DFT results

With HSE06@PBE, we obtain for a 2D slab of MoWS4 (space group Cm, no. 8) (1 ML) an ionization energy of 5.99 eV.

Calculations on a neutral missing O atom in a sheet of ZnH2O2 (35 atoms per supercell) with r²SCAN (remark: doubtful) yield an ionization energy of 3.93 eV.

With GGA-PBE, we obtain for a sheet of Sc2Sb2Se4TeS (remark: doubtful) an ionization energy of 4.76 eV.

Calculations on a 2D slab of chromium oxide bromide (CrOBr) with GGA-PBEsol yield an ionization energy of 5.15 eV.

Calculations on the (001) face of zirconium titanate (ZrTiO4) (space group P2/c, no. 13) (t_film = 7.6 Å) with PBE+U yield an ionization energy of 5.89 eV.

With HSE06@PBE, we obtain for a (110)-oriented film of indium monoantimonide (InSb) (slab thickness of about 9 Å) an ionization energy of 4.84 eV.

With GGA-PBE, we obtain for the (001) face of 2-manganese tetraphosphide (t_film = 9.8 Å) (remark: doubtful) an ionization energy of 4.99 eV.

Calculations on the (11-20) face of CsKBr2 (space group R-3m, no. 166) (t_film = 5.0 Å) with WC yield an ionization energy of 5.71 eV.

Calculations on the (010) surface of Sr3P4 (space group Fdd2) (12.9 Å film) with PBE0@PBE yield an ionization energy of 3.96 eV.

Calculations on a 2D slab of MgP2SnS6 (space group C2, no. 5) (2 layers thick) with r2SCAN+rVV10 yield an ionization energy of 5.77 eV.

With DFT-LDA, we obtain for a sheet of Ge2Sb2S5 (space group P-3m1) (2 layers) an ionization energy of 5.34 eV.

With PBE0@PBE, we obtain for the (0001) surface of β-Si3N4 (space group P63/m) (5.9 Å film) an ionization energy of 7.43 eV.

With BLYP, we obtain for the (11-20) face of α-germanium(II) telluride (space group R3m, no. 160) (t_film = 8.3 Å) an ionization energy of 4.34 eV.

With PBE+D3(BJ), we obtain for a 2D slab of In2TeSe (space group R3m, no. 160) (2 layers thick) an ionization energy of 5.17 eV.

With GGA-PBE, we obtain for a sheet of Hf4SeS7 an ionization energy of 6.26 eV.

With HSE06@PBE, we obtain for a 2D slab of W3S3TeSe2 (space group Cm, no. 8) (2 layers thick) (remark: doubtful) an ionization energy of 5.96 eV.

Calculations on the (111) face of dicalcium silicide (Ca2Si) (space group Fm-3m, no. 225) (t_film = 4.1 Å) with r2SCAN+D3(BJ) yield an ionization energy of 2.80 eV.

With GGA-PBE, we obtain for the (010) surface of Cu2GaAlO4 (space group C2/m) (4.4 Å film) an ionization energy of 4.75 eV.

With WC, we obtain for the (11-20) surface of GaAlNP (space group P3m1) (5.2 Å film) an ionization energy of 5.36 eV.

With HSE06@PBE, we obtain for the (110) face of 3C-carborundum (space group F-43m, no. 216) (film thickness: 9.3 Å, termination: H) an ionization energy of 5.69 eV.

Calculations on the (10-10) face of indium mononitride (InN) (t_film = 9.3 Å) with GGA-PBE yield an ionization energy of 5.11 eV.

Calculations on the (010) surface of YSc3InN5 (space group Imm2) (6.9 Å film) with optB88-vdW yield an ionization energy of 4.00 eV.

With GGA-PBEsol, we obtain for the (010) face of Y2HfSiO7 (space group Cm, no. 8) (t_film = 9.2 Å) an ionization energy of 5.73 eV.

With PBE+D3(BJ), we obtain for a 2D slab of WSSe (space group P-3m1, no. 164) (1 ML) (remark: doubtful) an ionization energy of 5.77 eV.